Computed values

Ti3Hf3C4 in P3m1 by PBEsol -> energy of formation -0.75 eV/atom
Nb₄W₂PtCu in #166 by HSE06 -> energy of formation -0.02 eV/atom
NaRhS₂ in #166 by r²SCAN -> energy of formation -0.94 eV/atom
chalcopyrite-type ZnGeP₂, biaxially strained by -0.5% in the (110) plane by revM06 -> calculated band gap 3.24 eV; vs expt.: unstrained ZnGeP2 (chalcopyrite, I-42d): band gap 2.2 eV (298 K)
InGa₂AlAs₄ in #82 by MACE-MPA-0 (machine-learned potential) -> elastic constant C44 42.14 GPa, Poisson's ratio (Hill average) 0.308, Vickers hardness (empirical estimate) 4.064 GPa, longitudinal speed of sound in a polycrystal 4.493 km/s, transverse speed of sound in a polycrystal 2.365 km/s, elastic Debye temperature 269.0 K
CuGaSi₂O₆ in #146, biaxially strained by +1% in the (0001) plane by HSE06 -> calculated smallest direct gap 2.581 eV, energy relative to the unstrained cell 2.894 meV/atom, mean in-plane stress, positive in tension 5.482 GPa
W₅Mn in #65 by PBEsol -> bulk modulus 289 GPa
C₂N₂O₆S₂ in #15, under an applied pressure of 6 GPa by r2SCAN+D3(BJ) -> lattice constant a 6.325 Å, lattice constant b 7.322 Å, lattice constant c 10.92 Å, density 2.794 g/cm³, mean distance to the nearest neighbour 1.347 Å, shortest distance from C to its first shell of neighbours 1.276 Å